Simulation summary

Q: What does PBEsol on HSE06 geometries give for Be incorporated on the Ga sublattice neighboring Fe incorporated on the Ga sublattice in GaN (charge -1, spin 5/2, about C1 symmetry, nucleus: Ga with 4 N at 1.95 Å, 3.17 Å from the atom with the most spin) (remark: the isotropic part lacks core polarization)?
A: The isotropic ⁶⁹Ga hyperfine coupling a is 10.1 MHz and the axial ⁶⁹Ga hyperfine coupling b (A∥ = a + 2b) is 1.18 MHz.